r2SCAN+rVV10 run on Hg₂TlLiBr₆ (C2/c) finished: energy above hull = 79 meV/atom, cohesive energy = 2.23 eV/atom, density = 5.48 g/cm³, formation energy with spin-orbit coupling = -0.774 eV/atom
HSE06 run on Pb2Cu(PO4)2 (C2/m) finished: theoretical band gap = 4.02 eV
r2SCAN+U run on CoTeO3 (Pnma) finished: largest spin moment within a sphere = 2.61 μB, mean spin splitting in the top 1 eV of filled states = 0.024 eV, mean spin splitting in the bottom 1 eV of empty states = 0.019 eV, best other order less best altermagnet = 0.4 meV per magnetic atom
r2SCAN run on BePbGeO₄ (Cm) finished: volume = 13.5 Å³ per atom
r2SCAN run on Ga₄CuPdSc₂ (Amm2) finished: electrons per atom (filled shells, Sc 3d) = 1.8, band centre from the Fermi level (filled shells, Sc 3d) = -2.06 eV, electrons per atom (filled shells, Pd 4d) = 9.2, band centre from the Fermi level (filled shells, Pd 4d) = -4.03 eV, electrons per atom (filled shells, Cu 3d) = 9.6, band centre from the Fermi level (filled shells, Cu 3d) = -3.75 eV
r2SCAN+rVV10 run on C14H17N3O3 (P-1) finished: electron effective mass = 4.40 electron masses
r2SCAN run on Ni₃CoY₂ (R3̄m) finished: states at the Fermi level = 0.53 per eV per atom
r2SCAN+rVV10 run on C9H8BrIOSe (P21) finished: nearest neighbours (H–O) = 1.00 Å, nearest neighbours (C–H) = 1.08 Å, nearest neighbours (C–C) = 1.33 Å, nearest neighbours (C–Se) = 1.89 Å, nearest neighbours (C–Br) = 1.90 Å, nearest neighbours (C–I) = 2.11 Å